Simulation summary

ZrTi3N4 [Pm-3m], vanadium replacing zirconium, 1 of 4 replaced by r2SCAN+rVV10 (remark: doubtful: it includes the strain energy of another functional's geometry) → substitutional energy 1.0 eV
Y3Sc2Al2N7 [R3m], carbon replacing nitrogen (C(N)) (site 2 of 7), 1 of 21 replaced by PBE (remark: doubtful) → substitutional energy 3.3 eV
chalcopyrite AgAlS2, copper replacing silver (Cu(Ag)), 1 of 8 replaced by LAK (remark: doubtful: it includes the strain energy of another functional's geometry) → substitutional energy 0.1 eV
vacancy-ordered double perovskite Cs2ZrI6, tantalum replacing zirconium (Ta(Zr)), 1 of 4 replaced by PET-OMat-S (machine-learned potential) → substitutional energy 2.9 eV
Mo4S5Se3 [P3m1], Sb substituting for S (site 5 of 5), 1 in 15 by MACE-MPA-0+D3(BJ) (machine-learned potential) → substitutional energy 2.1 eV
Al2SbAs [P-4m2], Pb substituting for Al, 1 in 16 by PBE+D3 (remark: doubtful: it includes the strain energy of another functional's geometry) → substitutional energy 1.5 eV
Sc2InN3 [P-3m1], oxygen replacing nitrogen (O(N)) (next to 3 In and 3 Sc), 1 of 12 replaced by PBE → substitutional energy -2.5 eV
Ge2Si7C3 [Cm], bismuth replacing germanium (Bi(Ge)) (4-fold site), 1 of 6 replaced by r²SCAN (remark: doubtful) → substitutional energy 2.2 eV
Al4SbAs3 [P-43m], tin replacing antimony (Sn(Sb)), 1 of 4 replaced by optB86b-vdW (remark: doubtful: it includes the strain energy of another functional's geometry) → substitutional energy 1.4 eV
LiAg [R-3m], copper replacing lithium (Cu(Li)), 1 of 16 replaced by PET-OMat-S (machine-learned potential) → substitutional energy 0.3 eV
Ga4Al2As5N [Pm], tin replacing gallium (Sn(Ga)) (site 2 of 4), 1 of 8 replaced by r²SCAN → substitutional energy 1.3 eV
W2Si3C5 [R3m], indium replacing silicon (In(Si)) (site 2 of 3), 1 of 12 replaced by PET-OMat-S (machine-learned potential) → substitutional energy 3.1 eV